Simulation summary

Task: estimate the HSE06+D3 result for ReMoVSe5Te [Cm] (remark: doubtful: the k-points may have missed a band edge, or a crossing of bands).
Answer: calculated E_g (direct) 1.411 eV

Q: What does DFT-PBEsol give for CsVBr6 [F-43m]?
A: The calculated E_g (direct) is 0.300 eV.

Task: estimate the evGW0@PBEsol result for Ir4P4Se3S [R3].
Answer: calculated E_g (direct) 2.692 eV

Task: estimate the hybrid DFT (HSE06) result for Pb3SnZnTe5 [R3m] (remark: doubtful: the gap is so narrow that the bands may be crossed or inverted).
Answer: calculated E_g (direct) 0.665 eV